- AlW4V5 (space group P4/mmm, no. 123): DFT (r2SCAN) real part of the relative permittivity at 633 nm -2.5, imaginary part of the dielectric constant at a wavelength of 633 nm 24